Q: What does ωB97M-V//ωB97X-D3(BJ) give for the gas-phase oxidative addition Rh(MeCp) + CH3OH → RhH(CH3O)(MeCp) (remark: this method missed its lab check on activation energies)?
A: The enthalpic barrier at 298 K from infinitely separated reactants along the triplet reaction path is 46.6 kJ/mol.

Q: What does DFT-r2SCAN give for an O vacancy with added 2 H near the interface of Hf0.5Zr0.5O2/SiO2 on Si(001) (0.1 Å into the amorphous SiO2 from interface 2, the first interface of SiO2 with Hf0.5Zr0.5O2) (remark: one site in one model; not checked against measurements)?
A: The binding energy (positive if bound) relative to 2 separate atoms of interstitial H 2.1 Å into the amorphous SiO2 (Fermi level at the VBM of Si) is 0.97 eV, the binding energy (positive if bound) relative to 2 separate atoms of interstitial H 2.1 Å into the amorphous SiO2 (Fermi level at mid-gap of Si) is 0.91 eV and the binding energy (positive if bound) relative to 2 separate atoms of interstitial H 2.1 Å into the amorphous SiO2 (Fermi level at the CBM of Si) is 0.80 eV.

Q: What does harmonic transition-state theory on RPBE//rev-vdW-DF2 give for the reaction CH3* → CH2* + H* on Si-terminated MnP-type RhSi(011) (axes b < a < c) precovered with 8.8 CH3 per nm² (periodic surface cell of 1.58 square nanometres) (remark: the layer rearranges into a lower form than its reference; the layer has a lower arrangement that the search missed; counts from the reactant's rearranged layer; the search may have missed a lower arrangement of the layer)?
A: The log10 of the forward rate constant in s⁻¹ at 200 °C is 6.0, the log10 of the forward rate constant in s⁻¹ at 300 °C is 7.2 and the log10 of the forward rate constant in s⁻¹ at 400 °C is 8.1.

Q: What does DFT-r2SCAN give for an O atom (bonded to 4 Ga at 1.84 to 2.10 Å) in amorphous Ga₂O₃ (a-Ga₂O₃) (quenched sample no. 6, free of defects) (remark: such values missed their lab check; a learned potential made the glass)?
A: The ¹⁷O QCC (C_Q) is -2.91 MHz and the quadrupole asymmetry parameter η is 0.66.

Q: What does collision-limit rate theory on ωB97M-V//ωB97X-D3(BJ) give for the gas-phase protolysis Cu(acac)2 + CH3CH(CH3)OH → Cu(CH3CH(CH3)O)(acac) + Hacac (Hacac: acetylacetone (enol), acac: acetylacetonate) (remark: this method missed its lab check on rates; no saddle was found, and the real rate may be far lower)?
A: The log₁₀ of the upper-bound fraction of reactive collisions at 100 °C (infinite-pressure limit) is -12.7, the log₁₀ of the upper-bound fraction of reactive collisions at 200 °C (infinite-pressure limit) is -9.8, the log₁₀ of the upper-bound fraction of reactive collisions at 300 °C (infinite-pressure limit) is -8.0 and the log₁₀ of the upper-bound fraction of reactive collisions at 400 °C (infinite-pressure limit) is -6.7.

Task: estimate the PBEsol ΔSCF on r²SCAN+rVV10 geometries result for an N atom (in C2H6N; bonded to 2 C, and to Hf of the surface) of the adsorbed product of the step Zr(NMe2)4 → Zr(NMe2)3* + NMe2* on clean monoclinic HfO₂(1̄11) surface (surface coverage 0.76 nm⁻²) (remark: its lab check passed, but had no case like this; the product may have lower forms).
Answer: N 1s core ionization energy (relative to the vacuum level of the surface with no adsorbate, calibrated using one experimental peak) 402.31 eV

Q: What does DFT-PBEsol give for monolayer NbOBr₂ in the NbOI₂ structure (+2% strain along the halogen-bridge axis with the chain axis fixed, relaxed starting from the polar phase) (remark: the same calculation in r2SCAN+rVV10 missed its lab check)?
A: The polar metal displacement dM along the metal–oxygen chain is 0.099 Å.

Q: What does transition-state theory on PBEsol with r²SCAN+rVV10's prefactor give for a single Re adatom on W(100) (remark: the same calculation in r2SCAN+rVV10 missed its lab check on barriers)?
A: The single-path hopping rate in the most favourable direction at 25 °C is 6.9e-30 s⁻¹, the single-path hopping rate in the most favourable direction at 100 °C is 1.6e-21 s⁻¹, the single-path hopping rate in the most favourable direction at 250 °C is 5.6e-12 s⁻¹ and the single-path hopping rate in the most favourable direction at 400 °C is 1.1e-06 s⁻¹.

Q: What does PBEsol on HSE06 geometries give for the complex formed by a Ga substitutional on Al and the Al vacancy in wurtzite AlN (charge 0, spin 3/2, about Cs symmetry, nucleus: Al with 4 N at 1.86 to 1.89 Å, 3.76 Å from the atom with the most spin, mean of 2 alike)?
A: The e²qQ/h of ²⁷Al is -2.79 MHz and the integrated spin magnetization in the atom's Voronoi volume is 0.003 electrons.

Task: estimate the DFT-r2SCAN result for Rh on Te's site in alpha-TeO2 [P41212] (remark: the spin is unsure).
Answer: no. of unpaired e⁻ (charge +4) 3, no. of unpaired e⁻ (charge +3) 2, no. of unpaired e⁻ (charge +1) 2, no. of unpaired e⁻ (charge -1) 0.0, no. of unpaired e⁻ (charge -2) 1 and no. of unpaired e⁻ (charge -3) 0.0

Task: estimate the CCSD(T)//ωB97X-D3(BJ) result for the process NbCl₄(NCO)(g) + e⁻ → NbCl₃(NCO)(g) + Cl⁺(g) + 2e⁻ (remark: not checked against measurements; some of this molecule's thresholds have a large triples correction).
Answer: 0 K thermochemical limit for the reaction 15.92 eV

Q: What does rev-vdW-DF2//r²SCAN+rVV10 give for the reaction O-Sc(C5H5)2* + H2O → O-Sc(C5H5)(OH)* + CpH (co-reactant's ligand exchange; following O-H* + ScCp3 → O-Sc(C5H5)2* + CpH; the grafted Sc is bonded to one O and one OH of the surface) on α-cristobalite SiO₂(101) with a single-silanol surface concentration of 4.9 × 10¹⁴ cm⁻² (computational cell spanning 1.63 nm^2) (remark: not checked against measurements; includes a rearrangement of the surface)?
A: The adsorption energy E_ads of the reactant (negative = exothermic) is -1.01 eV.

Q: What does DFT-r2SCAN give for Cu on the Ir site at the coincidence interface between IrAl(110) and Ta-terminated TaN(0001) in the WC structure (one solute atom per 1.14 nm², with TaN strained -0.4% and -4.2% to fit a 9:16 surface-cell match at 5.9° rotation) (remark: not checked against measurements; an idealized interface, with no sites tried inside the TaN; the host has moments that may be an artifact; the conductor would break within itself first)?
A: The surface segregation energy of a substitutional solute from bulk IrAl onto the IrAl fracture surface (< 0 when bound) is -0.51 eV.

Q: What does rev-vdW-DF2 give for SiH₂I on CoSi(100), Co/Si-terminated, precovered with EtCp at 1.9 nm⁻² (periodic surface cell of 1.56 square nanometres) (remark: this method missed its lab check on clean surfaces; the clean surface's cell may differ in width)?
A: The shift in adsorption energy vs. the clean surface (positive if weaker) is -0.07 eV.

Task: estimate the PBEsol ΔSCF on r²SCAN geometries result for the complex formed by a Be substitutional on Ga and a H interstitial defect in CuAu-I ordered InGaAs₂ (In and Ga in alternate (001) planes (the real alloy is mostly random), charge 0, atom: As with 1 H at 1.53 Å, 1 Ga at 2.47 Å and 2 In at 2.64 Å, 1.5 Å from the defect) (remark: such values missed their lab check; one k-point can split like atoms by about 0.3 eV).
Answer: As 3d XPS chemical shift relative to the defect-free host 0.43 eV

Task: estimate the PBEsol on r²SCAN geometries result for interstitially incorporated Fe in amorphous HfO₂ (lowest-energy site per supercell, averaged over supercells) (remark: not checked against measurements; a learned potential made the glass; charge or spin leaves the guest in some cells).
Answer: ε(0/+) − Ev 2.83 eV